Relaxed structures from a DFT study of N on C's site next to a vacancy of Si in SiC (P63mc)

They can include metastable forms and reference structures, such as a clean host or a free molecule. Learned potentials proposed many of the starting structures, and made any amorphous part.

A periodic cell (C79NSi79, charge -3), relaxed in HSE06:
159
Lattice="-6.1558 10.6622 0 7.6948 -2.6655 -10.0772 -12.3116 -5.3311 0" pbc="T T T"
C -6.158 -5.33 -8.188
C -3.078 -5.331 -8.19
C -7.687 -2.667 -8.186
C -4.613 -2.667 -8.188
C -1.537 -2.665 -8.187
C 1.539 -2.659 -8.187
C 4.615 -2.665 -8.191
C -9.232 -0.001 -8.186
C -6.15 0.002 -8.194
C -3.06 0.01 -8.219
C -0.016 0.012 -8.216
C 3.072 0.005 -8.194
C -10.775 2.671 -8.185
C -7.701 2.663 -8.186
C -4.619 2.665 -8.192
C 1.542 2.667 -8.188
C -6.154 5.329 -8.189
C -3.077 5.333 -8.192
C 0.001 5.334 -8.188
C -1.538 2.666 -8.023
Si -4.616 -6.22 -7.554
Si -6.154 -3.552 -7.555
Si -3.073 -3.556 -7.553
Si 0.004 -3.555 -7.561
Si -7.692 -0.887 -7.563
Si -4.599 -0.876 -7.576
Si -1.538 -0.874 -7.567
Si 1.522 -0.877 -7.573
Si 4.609 -0.891 -7.564
Si -9.237 1.775 -7.558
Si -6.143 1.786 -7.565
Si -3.035 1.811 -7.582
Si -0.043 1.811 -7.58
Si 3.067 1.787 -7.564
Si -7.691 4.442 -7.558
Si -4.6 4.435 -7.569
Si -1.539 4.397 -7.583
Si 1.526 4.437 -7.566
Si -3.079 7.095 -7.565
Si -0.003 7.095 -7.564
C -7.699 -6.22 -5.671
C -9.225 -3.554 -5.662
C -6.151 -3.556 -5.664
C -3.075 -3.562 -5.661
C -10.773 -0.89 -5.659
C -7.692 -0.89 -5.663
C -4.613 -0.889 -5.679
C -1.539 -0.883 -5.67
C 1.535 -0.888 -5.67
C -12.31 1.783 -5.661
C -9.236 1.776 -5.66
C -6.163 1.776 -5.663
C -3.105 1.761 -5.652
C -10.77 4.443 -5.662
C -7.696 4.441 -5.665
C -4.612 4.44 -5.667
C -6.156 7.107 -5.666
C -3.081 7.112 -5.663
C 0.029 1.761 -5.649
C -1.538 4.473 -5.649
Si -1.539 2.665 -5.097
Si -6.157 -5.335 -5.036
Si -7.689 -2.669 -5.034
Si -4.609 -2.664 -5.036
Si -1.54 -2.661 -5.035
Si -9.236 -0.004 -5.038
Si -6.15 0 -5.042
Si -3.082 0.006 -5.037
Si 0.002 0.006 -5.035
Si 3.075 0 -5.042
Si -10.773 2.668 -5.033
Si -7.696 2.667 -5.034
Si -4.615 2.66 -5.038
Si 1.539 2.658 -5.037
Si -9.231 5.325 -5.004
Si -6.15 5.325 -5.038
Si -3.072 5.332 -5.037
Si -0.007 5.332 -5.038
Si -4.621 7.996 -5.039
Si -1.542 7.995 -5.041
C -9.236 -5.333 -3.151
C -4.608 -2.663 -3.169
C -6.152 -0.005 -3.153
C -1.539 2.665 -3.168
C -12.315 5.32 -3.169
C -6.154 5.323 -3.168
C -7.701 8 -3.167
C -10.766 -2.664 -3.143
C -7.687 -2.67 -3.145
C -12.306 0 -3.145
C -9.229 -0.002 -3.148
C -3.078 -0.003 -3.147
C -0.002 -0.007 -3.144
C -13.853 2.663 -3.15
C -10.77 2.664 -3.145
C -7.697 2.665 -3.146
C -4.621 2.667 -3.145
C -9.233 5.315 -3.122
C -3.082 5.334 -3.144
C -4.623 7.994 -3.147
Si -7.683 -4.452 -2.504
Si -10.777 -4.446 -2.517
Si -12.316 -1.781 -2.526
Si -9.226 -1.78 -2.513
Si -6.138 -1.789 -2.503
Si -3.076 -1.788 -2.515
Si -13.851 0.885 -2.518
Si -10.77 0.887 -2.511
Si -7.688 0.889 -2.512
Si -4.614 0.888 -2.518
Si -1.541 0.89 -2.525
Si -9.234 3.548 -2.476
Si -15.395 3.551 -2.517
Si -12.307 3.561 -2.522
Si -6.161 3.565 -2.521
Si -3.076 3.553 -2.526
Si -10.779 6.221 -2.461
Si -7.687 6.223 -2.46
Si -4.631 6.212 -2.502
Si -6.171 8.874 -2.5
N -9.237 3.278 -0.737
C -10.934 6.307 -0.696
C -7.532 6.311 -0.694
C -10.782 -4.433 -0.622
C -12.317 -1.783 -0.626
C -9.23 -1.776 -0.62
C -6.158 -1.747 -0.615
C -13.833 0.888 -0.622
C -10.776 0.873 -0.618
C -7.685 0.889 -0.619
C -4.618 0.895 -0.623
C -1.545 0.892 -0.625
C -15.384 3.551 -0.623
C -12.284 3.556 -0.634
C -6.184 3.562 -0.631
C -3.083 3.555 -0.626
C -13.888 6.205 -0.615
C -4.58 6.208 -0.612
C -9.233 8.887 -0.627
C -6.146 8.919 -0.611
Si -10.77 -2.663 -0.004
Si -7.679 -2.674 -0.007
Si -15.377 0.004 -0.002
Si -12.305 -0.006 -0.002
Si -9.226 0.001 -0.002
Si -6.158 0.003 -0.001
Si -3.082 -0.015 -0.008
Si -0.002 0.007 -0.001
Si -13.829 2.673 -0.008
Si -10.731 2.675 -0.033
Si -7.738 2.682 -0.032
Si -4.639 2.675 -0.009
Si -1.547 2.662 -0.004
Si -15.402 5.332 -0.001
Si -12.269 5.364 -0.02
Si -6.198 5.367 -0.017
Si -10.768 7.943 -0.022
Si -7.696 7.947 -0.02
Si -4.624 7.99 -0.006

A periodic cell (C79NSi79, charge -2, net moment 1 μB), relaxed in HSE06:
159
Lattice="-6.1558 10.6622 0 7.6948 -2.6655 -10.0772 -12.3116 -5.3311 0" pbc="T T T"
Si -1.538 -2.649 -10.061
Si 1.558 -2.646 -10.065
C -6.148 -5.333 -8.186
C -3.078 -5.334 -8.186
C -7.694 -2.667 -8.189
C -4.612 -2.662 -8.192
C -1.543 -2.667 -8.181
C 1.548 -2.668 -8.182
C 4.622 -2.668 -8.189
C -9.234 0.002 -8.186
C -6.158 0.002 -8.188
C -3.064 0.01 -8.217
C 3.082 -0.004 -8.189
C -1.539 2.641 -8.219
C -10.772 2.661 -8.188
C -7.696 2.668 -8.189
C -4.618 2.666 -8.188
C 1.54 2.657 -8.193
C -6.154 5.334 -8.187
C -3.073 5.328 -8.188
C 0.001 5.321 -8.194
C -0.002 -0.02 -8.056
Si -4.616 -6.222 -7.556
Si -6.156 -3.552 -7.563
Si -3.072 -3.551 -7.556
Si 0.004 -3.542 -7.561
Si -7.696 -0.893 -7.561
Si -4.602 -0.879 -7.574
Si -1.496 -0.867 -7.573
Si 1.504 -0.866 -7.577
Si 4.608 -0.884 -7.565
Si 0.006 1.713 -7.591
Si -9.233 1.775 -7.556
Si -6.158 1.78 -7.555
Si -3.069 1.771 -7.566
Si 3.069 1.766 -7.567
Si -7.692 4.445 -7.555
Si -4.614 4.444 -7.559
Si -1.536 4.419 -7.574
Si 1.538 4.421 -7.568
Si -3.078 7.109 -7.557
Si -0.001 7.1 -7.562
C -7.688 -6.222 -5.663
C -9.233 -3.556 -5.662
C -6.155 -3.553 -5.664
C -3.082 -3.56 -5.661
C -10.772 -0.889 -5.669
C -7.695 -0.888 -5.666
C -4.616 -0.886 -5.676
C -12.31 1.773 -5.663
C -9.233 1.78 -5.662
C -6.163 1.782 -5.659
C -3.074 1.773 -5.671
C 0 1.796 -5.659
C -10.772 4.44 -5.66
C -7.695 4.443 -5.661
C -4.617 4.441 -5.666
C -1.54 4.436 -5.672
C -6.155 7.113 -5.666
C -3.074 7.102 -5.66
C -1.565 -0.904 -5.65
C 1.563 -0.902 -5.649
Si 0 -0.004 -5.085
Si -6.156 -5.331 -5.04
Si -7.699 -2.666 -5.041
Si -4.616 -2.662 -5.043
Si -1.543 -2.663 -5.036
Si -9.237 -0.001 -5.045
Si -6.153 0.002 -5.045
Si -3.074 -0.006 -5.037
Si 3.077 -0.006 -5.039
Si -10.772 2.663 -5.035
Si -7.701 2.672 -5.013
Si -4.612 2.661 -5.038
Si -1.531 2.66 -5.039
Si 1.532 2.663 -5.043
Si -9.233 5.329 -5.033
Si -6.155 5.337 -5.037
Si -3.078 5.325 -5.039
Si -0.001 5.324 -5.045
Si -4.612 8 -5.036
Si -1.54 7.995 -5.041
C -4.617 -2.66 -3.153
C -12.313 -0.001 -3.152
C -9.237 0.002 -3.163
C -6.15 0.005 -3.165
C 0.001 -0.003 -3.164
C -13.854 2.665 -3.15
C -4.615 2.656 -3.168
C -6.16 5.334 -3.167
C -9.229 -5.327 -3.145
C -10.768 -2.664 -3.149
C -7.693 -2.659 -3.148
C -3.079 0.001 -3.146
C -10.776 2.667 -3.147
C -7.712 2.682 -3.117
C -1.541 2.666 -3.147
C -12.312 5.334 -3.149
C -9.237 5.331 -3.146
C -3.081 5.326 -3.148
C -7.695 7.99 -3.145
C -4.616 7.99 -3.145
Si -10.777 -4.445 -2.526
Si -7.695 -4.436 -2.516
Si -12.311 -1.78 -2.52
Si -9.233 -1.769 -2.515
Si -6.154 -1.764 -2.515
Si -3.074 -1.776 -2.519
Si -13.857 0.885 -2.518
Si -10.769 0.89 -2.525
Si -7.691 0.899 -2.52
Si -4.617 0.896 -2.517
Si -1.534 0.886 -2.525
Si -3.088 3.546 -2.504
Si -15.395 3.555 -2.518
Si -12.318 3.556 -2.514
Si -9.253 3.566 -2.477
Si -6.14 3.559 -2.465
Si -10.772 6.225 -2.514
Si -7.688 6.209 -2.52
Si -4.628 6.21 -2.505
Si -6.156 8.884 -2.525
C -7.687 0.691 -0.693
C -6.01 3.62 -0.692
N -9.478 3.687 -0.736
C -10.776 -4.446 -0.626
C -12.293 -1.767 -0.624
C -9.24 -1.779 -0.62
C -6.142 -1.776 -0.621
C -13.85 0.892 -0.623
C -10.758 0.921 -0.632
C -4.601 0.89 -0.626
C -1.528 0.889 -0.625
C -3.042 3.544 -0.615
C -15.393 3.566 -0.623
C -12.336 3.557 -0.621
C -13.852 6.231 -0.622
C -10.777 6.234 -0.621
C -7.705 6.186 -0.632
C -4.612 6.244 -0.615
C -9.227 8.883 -0.624
C -6.161 8.877 -0.626
Si -13.836 -2.66 -0.002
Si -10.769 -2.667 -0.001
Si -7.689 -2.65 0
Si -12.302 0.016 -0.005
Si -3.074 0.004 -0.005
Si -13.861 2.67 -0.001
Si -10.757 2.708 -0.028
Si -4.648 2.69 -0.017
Si -15.389 5.338 -0.003
Si -12.315 5.338 -0.002
Si -9.248 5.29 -0.032
Si -6.152 5.266 -0.018
Si -3.087 5.323 -0.007
Si -10.769 7.999 0
Si -7.698 7.969 -0.008
Si -4.616 7.998 -0.002
Si -6.158 10.654 -0.003

A periodic cell (C79NSi79, charge -1, net moment 2 μB), relaxed in HSE06:
159
Lattice="-6.1558 10.6622 0 7.6948 -2.6655 -10.0772 -12.3116 -5.3311 0" pbc="T T T"
Si 0.011 -5.349 -10.068
Si -1.537 -2.665 -10.076
Si -6.161 0.007 -10.067
Si -3.087 0.018 -10.068
Si -7.69 2.656 -10.068
C -6.155 -5.331 -8.188
C -3.077 -5.332 -8.186
C -7.698 -2.671 -8.185
C -4.617 -2.665 -8.186
C -1.537 -2.665 -8.186
C 1.538 -2.671 -8.194
C 4.616 -2.664 -8.188
C -9.238 -0.003 -8.188
C -6.165 -0.008 -8.181
C -3.076 -0.003 -8.184
C -0.003 0.001 -8.193
C 3.078 -0.003 -8.188
C -10.777 2.665 -8.186
C -7.706 2.66 -8.181
C -1.554 2.677 -8.22
C 1.538 2.664 -8.19
C -6.158 5.333 -8.184
C -3.076 5.312 -8.22
C 0 5.331 -8.19
C -4.635 2.654 -8.062
Si -4.616 -6.219 -7.555
Si -6.155 -3.554 -7.554
Si -3.077 -3.554 -7.558
Si -0.001 -3.56 -7.558
Si -7.696 -0.891 -7.556
Si -4.62 -0.884 -7.558
Si -1.543 -0.888 -7.558
Si 1.537 -0.892 -7.563
Si 4.619 -0.888 -7.552
Si -9.236 1.776 -7.556
Si -6.152 1.779 -7.571
Si -3.103 1.785 -7.586
Si -0.012 1.782 -7.574
Si 3.075 1.774 -7.556
Si -7.692 4.437 -7.559
Si -4.622 4.416 -7.586
Si -1.543 4.44 -7.566
Si 1.537 4.441 -7.558
Si -3.079 7.094 -7.575
Si -0.002 7.107 -7.557
C -7.687 -6.215 -5.654
C -9.235 -3.557 -5.662
C -6.153 -3.554 -5.658
C -3.077 -3.554 -5.661
C -10.775 -0.89 -5.662
C -7.699 -0.892 -5.662
C -4.617 -0.888 -5.659
C -1.537 -0.89 -5.663
C 1.539 -0.89 -5.668
C -12.313 1.777 -5.663
C -9.238 1.774 -5.662
C -6.171 1.768 -5.653
C -3.067 1.773 -5.665
C -0.002 1.779 -5.673
C -10.771 4.444 -5.658
C -7.694 4.441 -5.66
C -1.539 4.442 -5.668
C -4.615 4.453 -5.666
C -6.156 7.109 -5.663
C -3.078 7.104 -5.676
Si -4.618 2.664 -5.065
Si -6.146 -5.326 -5.014
Si -7.695 -2.667 -5.037
Si -4.615 -2.664 -5.034
Si -1.537 -2.665 -5.039
Si -9.235 -0.001 -5.037
Si -6.16 0 -5.037
Si -3.075 0.005 -5.042
Si 0 0.001 -5.044
Si 3.078 -0.003 -5.037
Si -10.773 2.665 -5.037
Si -7.696 2.661 -5.037
Si -1.541 2.664 -5.043
Si 1.538 2.664 -5.04
Si -9.231 5.331 -5.035
Si -6.151 5.33 -5.042
Si -3.081 5.33 -5.043
Si -0.002 5.331 -5.038
Si -4.616 7.994 -5.044
Si -1.541 7.996 -5.04
C -9.231 -5.336 -3.157
C -7.691 -2.667 -3.156
C -3.074 0.003 -3.151
C 0.003 0.002 -3.153
C -13.853 2.668 -3.159
C -10.771 2.668 -3.156
C -4.615 2.666 -3.16
C -1.534 2.669 -3.151
C -6.152 5.331 -3.151
C -3.073 5.332 -3.152
C -4.615 7.995 -3.153
C -10.77 -2.667 -3.149
C -4.612 -2.663 -3.145
C -12.31 0.003 -3.148
C -9.234 -0.001 -3.149
C -6.156 -0.004 -3.146
C -7.697 2.666 -3.146
C -12.287 5.345 -3.108
C -9.229 5.334 -3.145
C -7.692 7.998 -3.15
Si -10.765 -4.445 -2.513
Si -7.69 -4.447 -2.498
Si -12.307 -1.774 -2.516
Si -9.227 -1.78 -2.514
Si -6.156 -1.783 -2.521
Si -3.072 -1.771 -2.515
Si -13.849 0.895 -2.513
Si -10.771 0.896 -2.513
Si -7.695 0.888 -2.519
Si -4.616 0.89 -2.524
Si -1.536 0.892 -2.52
Si -15.386 3.554 -2.517
Si -12.312 3.558 -2.499
Si -9.238 3.556 -2.521
Si -6.153 3.553 -2.523
Si -3.078 3.554 -2.523
Si -10.743 6.236 -2.476
Si -7.686 6.221 -2.516
Si -4.613 6.218 -2.52
Si -6.152 8.887 -2.521
C -12.323 3.388 -0.67
C -13.998 6.291 -0.669
N -10.532 6.358 -0.731
C -10.787 -4.447 -0.619
C -12.307 -1.773 -0.622
C -9.228 -1.768 -0.62
C -6.138 -1.805 -0.629
C -13.861 0.876 -0.618
C -10.761 0.889 -0.619
C -7.692 0.889 -0.624
C -4.618 0.886 -0.626
C -1.539 0.896 -0.625
C -15.398 3.548 -0.623
C -3.081 3.548 -0.626
C -9.247 3.583 -0.629
C -6.155 3.554 -0.626
C -7.67 6.221 -0.622
C -4.611 6.217 -0.625
C -9.22 8.906 -0.622
C -6.153 8.888 -0.625
Si -13.847 -2.661 -0.002
Si -10.765 -2.668 -0.001
Si -12.309 0.008 -0.001
Si -6.151 -0.013 -0.006
Si -3.074 0.009 -0.001
Si -0.005 0.002 0
Si -7.702 2.676 -0.006
Si -4.619 2.661 -0.002
Si -6.147 5.331 -0.002
Si -3.078 5.324 0
Si -9.244 5.371 -0.034
Si -10.743 7.967 -0.034
Si -7.688 8 -0.004
Si -4.616 7.995 -0.001

A periodic cell (C79NSi79, net moment 1 μB), relaxed in HSE06:
159
Lattice="-6.1558 10.6622 0 7.6948 -2.6655 -10.0772 -12.3116 -5.3311 0" pbc="T T T"
Si 0.008 -5.317 -10.066
Si -6.179 -0.009 -10.063
Si -3.061 0 -10.066
Si -7.713 2.649 -10.064
C -6.154 -5.33 -8.189
C -3.077 -5.331 -8.188
C -7.696 -2.671 -8.187
C -4.616 -2.665 -8.187
C -1.537 -2.665 -8.188
C 1.539 -2.669 -8.196
C 4.618 -2.663 -8.19
C -9.237 -0.003 -8.19
C -6.165 -0.009 -8.182
C -3.074 -0.005 -8.185
C -0.001 0.001 -8.195
C 3.079 -0.003 -8.19
C -10.776 2.666 -8.188
C -7.706 2.661 -8.183
C -1.551 2.677 -8.221
C 1.54 2.665 -8.192
C -6.157 5.336 -8.185
C -3.074 5.314 -8.221
C 0 5.331 -8.192
C -4.632 2.656 -7.993
Si -4.617 -6.218 -7.555
Si -6.155 -3.556 -7.555
Si -3.077 -3.554 -7.557
Si 0 -3.551 -7.557
Si -7.702 -0.895 -7.556
Si -4.618 -0.889 -7.556
Si -1.536 -0.891 -7.557
Si 1.539 -0.89 -7.565
Si 4.621 -0.887 -7.554
Si -9.242 1.773 -7.556
Si -6.184 1.76 -7.554
Si -3.065 1.768 -7.569
Si -0.004 1.781 -7.575
Si 3.076 1.774 -7.558
Si -7.696 4.441 -7.556
Si -1.539 4.442 -7.565
Si 1.537 4.441 -7.56
Si -4.618 4.457 -7.569
Si -3.076 7.101 -7.576
Si -0.002 7.107 -7.559
C -7.687 -6.216 -5.655
C -9.234 -3.556 -5.665
C -6.153 -3.555 -5.656
C -3.076 -3.554 -5.661
C -10.773 -0.889 -5.665
C -7.697 -0.89 -5.664
C -4.616 -0.889 -5.66
C -1.537 -0.89 -5.664
C 1.539 -0.89 -5.671
C -12.312 1.777 -5.666
C -9.236 1.775 -5.664
C -6.165 1.771 -5.651
C -3.07 1.775 -5.662
C -0.002 1.78 -5.675
C -10.772 4.445 -5.657
C -7.695 4.442 -5.66
C -4.615 4.45 -5.662
C -1.538 4.443 -5.669
C -6.156 7.109 -5.664
C -3.078 7.104 -5.678
Si -4.617 2.665 -5.051
Si -6.148 -5.327 -5.018
Si -7.696 -2.665 -5.043
Si -4.614 -2.667 -5.033
Si -1.537 -2.665 -5.039
Si -9.235 -0.001 -5.04
Si -6.158 -0.005 -5.036
Si -3.075 -0.001 -5.04
Si 0.001 0.001 -5.045
Si 3.077 -0.002 -5.044
Si -10.772 2.664 -5.043
Si -7.699 2.665 -5.036
Si -1.536 2.667 -5.041
Si 1.539 2.665 -5.043
Si -9.233 5.333 -5.034
Si -6.155 5.333 -5.04
Si -3.075 5.332 -5.042
Si 0.001 5.332 -5.041
Si -4.615 7.995 -5.045
Si -1.541 7.995 -5.047
C -9.234 -5.335 -3.16
C -10.77 -2.666 -3.152
C -7.692 -2.662 -3.161
C -12.309 0.002 -3.151
C -9.233 0 -3.152
C -3.074 0.003 -3.152
C 0.003 0.002 -3.155
C -13.854 2.665 -3.162
C -10.768 2.665 -3.161
C -4.615 2.666 -3.157
C -1.535 2.668 -3.152
C -6.152 5.331 -3.152
C -3.074 5.332 -3.154
C -7.691 7.998 -3.151
C -4.614 7.996 -3.155
C -4.612 -2.666 -3.142
C -6.155 -0.002 -3.148
C -7.695 2.666 -3.148
C -12.29 5.342 -3.098
C -9.231 5.334 -3.142
Si -10.769 -4.443 -2.52
Si -7.698 -4.439 -2.525
Si -12.308 -1.775 -2.519
Si -9.23 -1.777 -2.521
Si -6.155 -1.781 -2.525
Si -3.071 -1.771 -2.517
Si -13.849 0.891 -2.52
Si -10.77 0.891 -2.52
Si -7.694 0.888 -2.521
Si -4.615 0.89 -2.523
Si -1.535 0.892 -2.522
Si -12.309 3.548 -2.526
Si -15.387 3.554 -2.524
Si -9.236 3.556 -2.525
Si -6.153 3.554 -2.523
Si -3.077 3.554 -2.523
Si -10.744 6.236 -2.473
Si -7.686 6.222 -2.517
Si -4.612 6.219 -2.522
Si -6.152 8.887 -2.523
C -12.316 3.344 -0.684
C -14.034 6.319 -0.683
N -10.56 6.342 -0.713
C -10.785 -4.443 -0.624
C -12.307 -1.774 -0.624
C -9.232 -1.766 -0.624
C -6.137 -1.802 -0.631
C -13.857 0.876 -0.624
C -10.761 0.885 -0.624
C -7.691 0.89 -0.626
C -4.615 0.888 -0.628
C -1.538 0.895 -0.627
C -15.395 3.549 -0.626
C -3.078 3.549 -0.627
C -9.244 3.582 -0.631
C -6.153 3.555 -0.627
C -7.674 6.222 -0.625
C -4.611 6.218 -0.627
C -9.221 8.903 -0.624
C -6.152 8.888 -0.628
Si -13.847 -2.662 -0.002
Si -10.768 -2.665 -0.001
Si -12.308 0.004 -0.001
Si -9.228 0.003 0
Si -6.148 -0.008 -0.007
Si -3.073 0.008 -0.003
Si -0.006 0.001 -0.001
Si -7.696 2.676 -0.006
Si -4.617 2.662 -0.003
Si -6.147 5.332 -0.004
Si -3.08 5.323 -0.001
Si -9.241 5.37 -0.034
Si -10.743 7.97 -0.035
Si -7.687 8.001 -0.005
Si -4.62 7.993 -0.003

A periodic cell (C79NSi79, charge -2, net moment 1 μB), relaxed in HSE06:
159
Lattice="-6.1558 10.6622 0 7.6948 -2.6655 -10.0772 -12.3116 -5.3311 0" pbc="T T T"
Si -1.541 -2.663 -10.076
Si -6.172 0.015 -10.066
Si -3.081 0.022 -10.059
C -6.156 -5.33 -8.19
C -3.076 -5.331 -8.188
C -7.697 -2.668 -8.187
C -4.616 -2.663 -8.186
C -1.536 -2.664 -8.184
C 1.537 -2.673 -8.196
C 4.614 -2.666 -8.188
C -9.236 -0.001 -8.191
C -6.161 -0.002 -8.183
C -3.074 0 -8.178
C -0.003 0.002 -8.193
C 3.077 -0.003 -8.189
C -10.777 2.665 -8.186
C -7.696 2.663 -8.191
C -1.551 2.675 -8.212
C 1.54 2.665 -8.189
C -6.154 5.324 -8.192
C -3.076 5.308 -8.218
C 0.001 5.331 -8.188
C -4.612 2.647 -8.053
Si -4.612 -6.219 -7.559
Si -6.153 -3.553 -7.556
Si -3.075 -3.555 -7.56
Si -0.001 -3.574 -7.567
Si -7.691 -0.883 -7.558
Si -4.618 -0.878 -7.559
Si -1.544 -0.887 -7.556
Si 1.535 -0.895 -7.565
Si 4.62 -0.889 -7.554
Si -9.222 1.783 -7.565
Si -6.118 1.801 -7.577
Si -3.12 1.799 -7.57
Si -0.013 1.784 -7.572
Si 3.077 1.775 -7.556
Si -7.683 4.433 -7.566
Si -4.621 4.38 -7.59
Si -1.546 4.438 -7.564
Si 1.54 4.444 -7.559
Si -3.082 7.087 -7.577
Si 0 7.107 -7.559
C -7.686 -6.216 -5.659
C -9.232 -3.557 -5.664
C -6.152 -3.554 -5.662
C -3.077 -3.554 -5.662
C -10.773 -0.89 -5.662
C -7.699 -0.891 -5.666
C -4.616 -0.886 -5.658
C -1.535 -0.892 -5.66
C 1.538 -0.892 -5.672
C -12.313 1.776 -5.665
C -9.237 1.775 -5.667
C 0.003 1.779 -5.67
C -10.771 4.445 -5.664
C -7.693 4.441 -5.66
C -1.539 4.441 -5.664
C -4.614 4.463 -5.658
C -6.157 7.107 -5.666
C -3.078 7.105 -5.678
C -6.177 1.764 -5.649
C -3.049 1.764 -5.647
Si -4.615 2.664 -5.085
Si -6.146 -5.325 -5.014
Si -10.77 -2.668 -5.037
Si -7.693 -2.664 -5.036
Si -4.615 -2.663 -5.034
Si -1.536 -2.667 -5.04
Si -9.233 0.001 -5.038
Si -6.162 0.005 -5.036
Si -3.071 0.005 -5.035
Si 0.002 0 -5.042
Si 3.078 -0.005 -5.037
Si -10.77 2.665 -5.044
Si -7.693 2.659 -5.038
Si -1.538 2.66 -5.035
Si -9.229 5.329 -5.037
Si -6.148 5.328 -5.042
Si -3.085 5.33 -5.041
Si -0.002 5.33 -5.038
Si -4.618 7.992 -5.047
Si -1.543 7.996 -5.045
C -9.235 -5.341 -3.167
C -7.689 -2.662 -3.166
C 0.002 0.003 -3.152
C -13.856 2.667 -3.165
C -10.77 2.669 -3.163
C -4.615 2.666 -3.163
C -4.617 7.994 -3.155
C -10.767 -2.667 -3.147
C -4.613 -2.666 -3.146
C -12.309 0.004 -3.147
C -9.234 0 -3.15
C -6.156 -0.004 -3.144
C -3.076 -0.002 -3.145
C -7.699 2.668 -3.144
C -1.531 2.671 -3.144
C -12.294 5.347 -3.118
C -9.232 5.334 -3.146
C -6.155 5.331 -3.148
C -3.072 5.334 -3.149
C -7.694 7.996 -3.149
Si -10.76 -4.447 -2.505
Si -7.707 -4.437 -2.465
Si -12.304 -1.774 -2.513
Si -9.221 -1.783 -2.506
Si -6.16 -1.786 -2.52
Si -3.077 -1.775 -2.511
Si -13.849 0.897 -2.513
Si -10.769 0.898 -2.514
Si -7.696 0.888 -2.519
Si -4.618 0.891 -2.524
Si -1.537 0.891 -2.518
Si -15.387 3.559 -2.52
Si -12.315 3.564 -2.52
Si -9.239 3.558 -2.522
Si -6.152 3.552 -2.526
Si -3.08 3.553 -2.525
Si -10.753 6.232 -2.477
Si -7.69 6.219 -2.513
Si -4.614 6.219 -2.521
Si -6.154 8.887 -2.521
C -12.32 3.36 -0.693
C -13.992 6.287 -0.692
N -10.528 6.355 -0.734
C -10.805 -4.45 -0.616
C -12.308 -1.77 -0.62
C -9.233 -1.751 -0.616
C -6.145 -1.806 -0.631
C -13.861 0.882 -0.619
C -10.765 0.898 -0.619
C -7.695 0.893 -0.624
C -4.623 0.887 -0.626
C -1.549 0.895 -0.623
C -15.401 3.555 -0.628
C -9.248 3.586 -0.628
C -6.155 3.555 -0.626
C -3.083 3.55 -0.625
C -7.672 6.22 -0.619
C -4.613 6.22 -0.625
C -9.226 8.902 -0.619
C -6.158 8.888 -0.626
Si -13.848 -2.661 -0.003
Si -10.76 -2.669 -0.006
Si -7.695 -2.729 -0.017
Si -12.309 0.012 0
Si -6.157 -0.021 -0.009
Si -3.08 0.006 -0.002
Si -0.009 0.005 -0.001
Si -16.926 2.672 -0.005
Si -7.702 2.677 -0.005
Si -4.62 2.661 -0.003
Si -6.147 5.333 -0.002
Si -3.079 5.328 -0.001
Si -15.354 5.356 -0.018
Si -9.25 5.373 -0.025
Si -10.757 7.959 -0.031
Si -7.692 8 -0.002
